{"formula": "Tl in Cu at 240 °C and +0.4 GPa", "xc": "PBEsol energies in the five-frequency model", "remark": "positive pressure is hydrostatic tension", "solute tracer diffusion activation energy [eV]": 1.75}